Calculated properties

Within PBE, Ta3NbCo8 (space group R3m) (spins alternating (11-20) planes) is found to have a V/N of 12.6 Å³ per atom.